Simulation summary

zincblende cadmium sulphide (F-43m, #216), Fe in an interstitial position; r²SCAN with HSE06 band edges (remark: a lower state may be missing; a further charge may be stable); maximum stable charge state 3 e; lowest stable defect charge state 0.00 e
grain boundary diffusion of Si along the Σ3(112)[1-10] symmetric tilt boundary of fcc Ir; r2SCAN (remark: this method missed its lab check; may depend on the cell's width); activation energy in the easiest direction minus the bulk value -0.85 eV; segregation-corrected activation energy difference, Q_gb + E_seg − Q_bulk (easiest direction) -1.35 eV
wurtzite aluminum nitride, Zn dopant on an Al site paired with an Y dopant on an Al site, charge 0, spin 1/2, about Cs symmetry, nucleus: N with 4 Al at 1.89 to 1.90 Å, 2.99 Å from the atom with the most spin, mean of 2 alike; DD-PBE0 on HSE06 geometries; ¹⁴N isotropic hyperfine coupling constant 1.49 MHz; nitrogen-14 anisotropic hyperfine parameter (A∥ − a)/2 1.23 MHz; ¹⁴N nuclear quadrupole coupling constant -0.15 MHz; ∫(ρ↑ − ρ↓) dV over the atom's Voronoi cell 0.020 electrons
Ru (P63/mmc), Al-S pair (Al on Ru's site and S on Ru's site), 96-site supercell, 3.63 Å apart, on lattice sites 3.79 Å apart, sharing 2 host neighbours; r2SCAN; relaxation volume difference ΔΩ_rel (pair minus sum of isolated defects) 0.2 Å3; largest displacement among the host lattice atoms 0.06 angstrom; Bader charge on Al 1.99 e; minimum Al-Ru distance 2.65 angstrom; offset Δr(Al) from the lattice site 0.02 angstrom; Bader charge on S -0.53 e
3-atom Mo cluster on the bare IrO2(110) surface, before reaction with the surface; RPBE (remark: the same calculation in r2SCAN+rVV10 missed its lab check; may include a change of the surface itself; rests on an intact structure that is metastable against reacting with the surface; the thin slab distorts); E(heaped or upright) − E(flat-lying) 2.42 eV
aqueous cleavage of the Si-O bond of Si(CH2Cl)(CH3)2-OSiH3 (a cluster model of a silylated oxide or low-k film) by HF with H3O⁺, with 3 extra waters treated explicitly, 1 mol L⁻¹ preassembled etchant, direct pathway involving no adduct; PBE0-D3(BJ)/SMD//B3LYP-D4 (remark: this method missed its lab check); activation free energy at 25 °C (largest rise from the reactants or any earlier minimum) 86.5 kJ mol⁻¹; log10 of the reaction rate per bond in 1/s from the Eyring equation at 25 °C with the preassociated etchant complex at 1 M -2.4
isolated Cd atom on a suspended pristine 1T-PtS2 monolayer; r²SCAN+rVV10 (remark: not checked against measurements; the highest hop lies on one face, not in the crossing); barrier to cross the sheet from its landing position 2.95 eV
the reaction ZrCpCl* → ZrCl* + (Cp)* on Al-terminated D023-ZrAl3(110); harmonic transition-state theory on r²SCAN+rVV10//rev-vdW-DF2 (remark: the same calculation in rev-vdW-DF2 missed its lab check on barriers; a much lower path may exist; DFT didn't follow the whole path); log₁₀ of the forward rate constant k_f (s⁻¹) at 200 °C -6.0; log₁₀ of the forward rate constant k_f (s⁻¹) at 300 °C -2.5; log₁₀ of the forward rate constant k_f (s⁻¹) at 400 °C -0.1; log10 of the reverse rate constant in s⁻¹ at 300 °C, per site at unit coverages 7.1
amorphous HfO2 with a surface OH density of 6.7 nm⁻², band of the umbrella of CH3 bonded to Si (3 modes per cell) at the reacting site after the step O-H* + SiMe3(NMe2) → O-SiMe3* + HNMe2, 1.2 nm² supercell; r²SCAN+rVV10 (remark: not checked against measurements; one small patch, and a learned potential made the glass; the product may have lower forms); IR band intensity per simulation cell (electric field along the surface normal) 35 km/mol
adsorbed CH3C(O)2CHC(CH3)O on Rh(100); rev-vdW-DF2; minimum bond length from adsorbed-species carbon to surface rhodium 2.11 angstrom; minimum bond length from adsorbed-species oxygen to surface rhodium 1.98 angstrom; maximum C-C bond length within the adsorbate 1.54 angstrom; longest C-O bond length in the adsorbate 1.46 angstrom
gas-phase dissociative ionization e⁻ + Co(acac)(C2H4) → Co(acac)⁺ + C2H4 + 2 e⁻, acac: acetylacetonato; r²SCAN-D4//ωB97X-D3(BJ) (remark: not checked against measurements); reaction threshold energy from thermochemistry at 0 K 8.63 eV
aqueous scission of the silicon–oxygen bond in Si(OH)3-OSi(OSiH3)3 (a molecular model for SiO2) by HF in the presence of H3O⁺, associative mechanism, not the lowest pathway located, 3 additional explicit waters, preformed etchant complex at 1 mol/L; ωB97M-V/C-PCM//B3LYP-D4 (remark: this method missed its lab check); activation free energy at 25 °C (largest rise from the reactants or any earlier minimum) 69.8 kJ mol⁻¹
a-InGaZnO (In:Ga:Zn = 1:4:1), O atom (bonded to 1 In and 2 Ga; 3.22 Å from the defect) at an O vacancy holding one H (charge -1; as H on metal; the missing O was bonded to 1 In, 1 Ga and 1 Zn; nearest metals Ga at 1.5 Å, In at 1.8 Å, Zn at 2.3 Å, In at 3.4 Å and Ga at 3.6 Å); LAK on r²SCAN geometries (remark: such values missed their lab check; a learned potential made the glass; metals trap two of the electrons, and in HSE06 such forms are almost never as stable as charge +1); oxygen-17 quadrupolar coupling C_Q 5.99 MHz
the aqueous cleavage of the In-N bond of In(NH2)2(NH3)-NHIn(NH2)2(NH3) (a cluster model of InN) by HCl, 3 further explicit waters, etchant at 1 mol/L, its parts already together, a path on which the metal first binds the new group; ωB97M-V/C-PCM//B3LYP-D4 (remark: this method missed its lab check; includes the metal's uptake of water; the metal may hold too few waters; forms with a further bridge, which can be much lower, were left out); Gibbs free energy of association of the separated reactants into the reactant complex at 25 °C -285.9 kJ mol⁻¹; G_rel of the 1st TS (forming In–Cl bond, 25 °C, zero at separated reactants) -268.6 kJ mol⁻¹; Gibbs free energy of the intermediate (bond intact, new non-water ligand on the metal) relative to the separated reactants at 25 °C -272.0 kJ mol⁻¹; free energy of the second transition state (In–N bond breaking) relative to the isolated reactants at 25 °C -215.7 kJ mol⁻¹; Gibbs free energy of the product complex relative to the separated reactants at 25 °C -248.1 kJ mol⁻¹
θ-aluminum oxide (C2/m, #12), Hf dopant on an Al site paired with a Hf dopant on an Al site, charge +1, spin 1/2, on the Al site with 6 O at a mean 1.93 Å and the Al site with 6 O at a mean 1.93 Å, about Cs symmetry, nucleus: O with 2 Al at 1.79 to 1.94 Å and 2 Hf at 2.15 to 2.16 Å, 2.15 Å from the atom with the most spin; HSE06; ¹⁷O HFC principal value A_ii (lowest in magnitude) 5.20 MHz; ¹⁷O HFC principal value A_ii (second largest in magnitude) -6.32 MHz; principal component of A(¹⁷O) with the largest absolute value 8.28 MHz; core contribution to the ¹⁷O Fermi contact term 0.51 MHz
monoclinic zirconium dioxide (P21/c, #14), Bi dopant on a Zr site, net spin moment: 0 μB for charge +1, 1 μB for charge 0; DD-r²SCAN (remark: one charge is never the lowest (negative U)); (+1/0) CTL above the VBM 2.49 eV; (+1/0) CTL below the CBM 3.52 eV
uncovered (110) face of molybdenum, surface Mo atom (bonded to 10 Mo, and to Si of the adsorbate; level with the adsorbate-free surface's top heavy atom; one of 4 alike) beside reacted SiBr4 (split into BrSi (on Mo) and 3 × Br (on Mo)), coverage = 0.89/nm2; PBEsol ΔSCF on r²SCAN+rVV10 geometries (remark: its lab check passed, but had no case like this; other products may be lower); E_B(Mo 3d5/2) (E_F = 0, calibrated to one experimental line) 227.56 eV; Mo 3d5/2 binding energy shift relative to the substrate peak -0.34 eV
α-quartz SiO2(10-10) carrying 7.6 nm⁻² of vicinal silanols, C atom (bonded to 3 H and Ga; one of 3 alike) of intact adsorbed GaMe3, coverage = 0.76/nm2; HSE06 ΔSCF on r²SCAN+rVV10 geometries (remark: not checked against measurements); C 1s binding energy shift with respect to C bound to 3 H and one Ga in gaseous trimethylgallium -0.62 eV
4H-silicon carbide (P63mc, #186), P dopant on a C site paired with a Mg dopant on a Si site, 4H host, defect with charge -1 and trigonal C3v symmetry; RPBE at r²SCAN's lattice; average Mg–C bond length over 3 bonds to the defect Mg 2.039 angstrom
gas-phase ligand exchange between ZrF4 and SiH2I2 to form ZrF3I and SiH2FI; transition-state theory with Eckart tunneling on CCSD(T)//ωB97X-D3(BJ) (remark: not checked against measurements; its basis overbinds saddles with such heavy atoms, so the barrier is probably too low); log10 of the high-pressure-limit rate constant (cm³ molecule⁻¹ s⁻¹) at 100 °C -19.7; log10 of the high-pressure-limit rate constant (cm³ molecule⁻¹ s⁻¹) at 200 °C -18.6; log10 of the high-pressure-limit rate constant (cm³ molecule⁻¹ s⁻¹) at 300 °C -17.9; log10 of the high-pressure-limit rate constant (cm³ molecule⁻¹ s⁻¹) at 400 °C -17.3
acid-mediated hydrolysis of the silicon–bromine bond by aqueous H3O⁺ on a halogen-etched silicon surface modeled as a Si(SiH3)3–Br cluster, extra explicit waters: 2, etchant: 1 M, mechanism: associative; ωB97M-V/SMD//B3LYP-D4 (remark: this method missed its lab check; no saddle was found, so a constrained structure stands in for it; probably too high, as the hydronium must stay beside the bond); electronic energy ΔE of the second TS (rupture of the Si–Br bond) measured from the separated reactants 14.1 kJ mol⁻¹
gaseous IrO2(OH)2, name: dihydroxodioxoiridium; binary-encounter-Bethe (BEB) theory on G0W0 levels//ωB97X-D3(BJ) (remark: not checked against measurements); maximum of the total ionization cross section σ_ion(E) for electron collisions 12.2 Å²; electron energy E_max at peak ionization cross section 93 eV
unpassivated θ-TaN(0001), Ta-terminated, ordered monolayer of the carboxylic acid C5H10O2 (R-COOH → RCOO* + ½ H2, R = butyl), 4.48 molecules/nm², 1 per cell; rev-vdW-DF2 (remark: this kind of calculation missed its lab check; a carboxylate has bent over, and binds through its carbon too); SAM thickness (uncoated surface's top atom to molecules' top atom, H atoms excluded) 5.9 angstrom
NaCl-type Al0.67Sc0.33N with 2.08% Zn and 2.08% Ti substitution on the cation sublattice, zero external stress, random alloy modelled by one Al30Sc16TiZnN48 SQS; r2SCAN (remark: the same calculation in r2SCAN+rVV10 missed its lab check); relative energy (wurtzite phase = 0) 145.8 meV per formula unit